Calculations on SnZrY (space group #139) with r2SCAN+rVV10 yield a K0 of 79 GPa.